{"compound": "amorphous InGaZnO4 (cooled at 270 K/ps)", "system": "In atom (bonded to 6 O; 3.28 Å from the defect) at an O vacancy holding two H (charge +2; as one H on metal and a hydroxyl; the missing O was bonded to 1 In, 1 Ga and 2 Zn; nearest metals Ga at 1.8 Å, Zn at 2.1 Å, In at 2.3 Å, Zn at 2.5 Å and Zn at 3.3 Å)", "method": "r2SCAN meta-GGA", "remark": "not checked against measurements; a learned potential made the glass; without the cell's charged background, about 0.2 eV higher per unit of positive charge; with the core hole its sign may differ", "initial-state indium 1s core-electron binding energy minus its mean value in the film without defects [eV]": 0.32, "change in the atom's initial-state In 1s binding energy on introducing the defect [eV]": 0.18}
{"compound": "a-In–Ga–Zn–O with cation ratio In:Ga:Zn = 5:1:6", "system": "In atom (bonded to 6 O; 3.79 Å from the defect) at an O vacancy holding two H (charge +2; as one H on metal and a hydroxyl; the missing O was bonded to 1 In, 1 Ga and 1 Zn; nearest metals Zn at 1.7 Å, Ga at 2.0 Å, In at 2.8 Å, Zn at 3.3 Å and Zn at 3.3 Å)", "method": "r2SCAN meta-GGA", "remark": "not checked against measurements; a learned potential made the glass; without the cell's charged background, about 0.2 eV higher per unit of positive charge; with the core hole its sign may differ", "initial-state indium 1s core-electron binding energy minus its mean value in the film without defects [eV]": 0.15, "change in the atom's initial-state In 1s binding energy on introducing the defect [eV]": -0.17}
{"compound": "a-In–Ga–Zn–O with cation ratio In:Ga:Zn = 4:1:1", "system": "In atom (bonded to 5 O; 2.79 Å from the defect) at interstitial H (charge -1; as H on metal; nearest metals Zn at 1.8 Å, In at 1.8 Å, In at 2.8 Å, Ga at 2.9 Å and In at 3.0 Å)", "method": "r2SCAN meta-GGA", "remark": "not checked against measurements; a learned potential made the glass; usually not the lowest form at this charge; without the cell's charged background, about 0.2 eV higher per unit of positive charge; with the core hole its sign may differ", "initial-state indium 1s core-electron binding energy minus its mean value in the film without defects [eV]": 0.12, "change in the atom's initial-state In 1s binding energy on introducing the defect [eV]": 0.01}
{"compound": "a-In–Ga–Zn–O with cation ratio In:Ga:Zn = 10:1:1", "system": "In atom (bonded to 6 O; 3.73 Å from the defect) at an O vacancy holding one H (charge +1; as H on metal; the missing O was bonded to 4 In; nearest metals In at 2.1 Å, In at 2.2 Å, In at 2.3 Å, In at 2.6 Å and In at 3.5 Å)", "method": "r2SCAN meta-GGA", "remark": "not checked against measurements; a learned potential made the glass; without the cell's charged background, about 0.2 eV higher per unit of positive charge; with the core hole its sign may differ", "initial-state indium 1s core-electron binding energy minus its mean value in the film without defects [eV]": 0.18, "change in the atom's initial-state In 1s binding energy on introducing the defect [eV]": 0.00}